First-principles data

Q: What does transition-state theory on HSE06-D3(BJ)//r2SCAN+rVV10 give for AlCl3 adsorbed on a full inhibitor layer of (dimethylamino)trimethylsilane (bound by SiMe3(NMe2) + H* → SiC3H9* + C2H7N; 0.7 per nm²) on methylated amorphous SiO₂ with 2.8 × 10¹⁴ Si-CH₃/cm² and 1.4 × 10¹⁴ OH/cm² (SiOCH model) (1.45 nm² cell, gas at 10 Pa) (remark: not checked against measurements; one patch of a glass that a learned potential made; the slab may have a lower form; with estimated vibrations)?
A: The log10(θ) at adsorption-desorption equilibrium for the intact molecule, 250 °C, reactions ignored is -2.3.

Q: What does LAK on r2SCAN geometries give for an In atom (bonded to 5 O; 3.28 Å from the defect) at interstitial H (charge +1; as a hydroxyl; nearest metals Ga at 2.5 Å, Ga at 2.6 Å, In at 2.9 Å, In at 3.3 Å and Zn at 3.5 Å) in a-In–Ga–Zn–O with cation ratio In:Ga:Zn = 1:3:2 (remark: such values missed their lab check, which had only other elements; a learned potential made the glass; the sign means little, as η is near 1)?
A: The ¹¹⁵In quadrupolar coupling constant C_Q is 209 MHz.

Task: estimate the r2SCAN+rVV10 with HSE06 band edges result for the Ti_Mo defect in 2H-molybdenum(IV) telluride (space group P6₃/mmc, hexagonal) (with the pure elements as reservoirs) (remark: not checked against measurements).
Answer: formation energy for EF in the middle of the band gap -0.84 eV and favoured charge state with the Fermi energy at the middle of the band gap -1 e

Q: What does PBEsol ΔSCF on r2SCAN+rVV10 geometries give for a surface Ti atom (bonded to 10 Si; 2.2 Å below the surface's top heavy atom; one of 4 alike) of clean C54-TiSi₂(001) (remark: its lab check passed, but had no case like this; the thin slab distorts; the surface is metastable, as it has a lower form)?
A: The Ti 2p3/2 core-level shift with respect to the substrate line is 0.01 eV.